r2SCAN+rVV10 predicts that NH3/anatase-TiO2(001), clean surface (molecularly adsorbed at 0.78 per nm²) (remark: the real surface's reconstruction is left out; a bond of the surface opens) has an adsorption energy (negative if bound) of -1.75 eV.